Calculated properties

According to DFT (r2SCAN), ordered Cs₀.₅Rb₀.₅HCl₂ (I422) has a ΔH_f of -1.46 eV per atom.
At the hybrid DFT (HSE06) level, the (100) surface of SrBe2N2 (I4/mcm) (11.2 Å film) shows a surface energy per unit area of 2.22 J m-2.
At the hybrid DFT (HSE06) level, the CdAl₄Sb₄S(11-20) surface (R3m) (film thickness 6.5 Å) shows a mean nearest-neighbour distance of 2.560 angstrom, a slab thickness between the outermost nuclei of 4.905 angstrom and a smallest interatomic separation of 2.197 angstrom.
At the PET-MAD-S 1.6 (machine-learned potential) level, LaY₃Po₄ (Pm-3m) shows a maximum phonon frequency at Γ (simulation cell) of 142.1 1/cm.
According to r2SCAN+D3(BJ)-ATM, V₅Al₂C₃ (R-3m) has a DOS within ~0.4 eV of E_F of 0.480 states/eV per atom.
According to DFT-LDA, In-site Pb (Pb_In) in Mg₇In₂Ga₂ (C2/m) (on 1 of 6 sublattice sites) has a DOS within ~0.4 eV of E_F of 0.359 states/eV per atom.
At the mBEEF level, the neutral Au vacancy (V_Au) in AuInSb (P3m1) (27-atom simulation cell) shows a DOS within ~0.4 eV of E_F of 0.488 states/eV per atom.
According to DFT (PBEsol), the SmCu₂Sn₂(100) surface (P4/nmm) (film thickness 4.4 Å) has a mean nearest-neighbour distance of 2.656 angstrom, a slab thickness between the outermost nuclei of 3.012 angstrom and a smallest interatomic separation of 2.572 angstrom.
At the HLE17 level, the neutral In vacancy (V_In) (site 1 of 2) in YScIn₂N₄ (P2/m) (32-atom simulation cell) shows a total magnetization of the cell of 3.007 Bohr magnetons and a max. atomic spin moment m_s of 0.372 Bohr magnetons.
At the vdW-DF-cx level, Bi-site Ti (Ti_Bi) (site 2 of 3) in Bi₂S₃ (P-1) (on 1 of 12 sublattice sites) (remark: doubtful: the moment doesn't fit the electron count, so bands are partly filled on this k-mesh) shows a calculated widest band gap in the vicinity of the Fermi level of 1.031 eV and a calculated energy gap between occupied and unoccupied states of 0.000 eV. Experiment gives undoped Bi2S3 (Pnma) a band gap of 1.3 eV (direct).
At the PET-MAD-S 1.6+D3(BJ) (machine-learned potential) level, S-site P (P_S) in SnPt₂SSe₅ (P3m1) (on 1 of 4 sublattice sites) shows a substitution energy E_sub of 0.69 eV.
At the PET-MAD-S 1.6 (machine-learned potential) level, vanadium-site Re (Re_V) in A15 V₃Sn (on 1 of 24 sublattice sites) shows a substitution energy E_sub of -0.07 eV.
At the r2SCAN+SOC level, Ge-site As (As_Ge) (site 1 of 2) in Si₄CGe₃ (P-4m2) (on 1 of 12 sublattice sites) (remark: doubtful: it includes the strain energy of another functional's geometry) shows a substitution energy E_sub of 0.04 eV.
At the hybrid DFT (HSE06) level, PtCoMn₄ (P2₁/m) shows a calculated band gap E_g of 0.00 eV.
At the DD-r2SCANH level, Rb2P3 (Fmmm) shows a calculated widest band gap in the vicinity of the Fermi level of 2.063 eV and a calculated energy gap between occupied and unoccupied states of 2.063 eV.
According to DFT (PBEsol), the neutral Te vacancy (V_Te) in RbLiTe (P4/nmm) (48-atom supercell, referenced to the pure elements) has an E_f of 3.96 eV.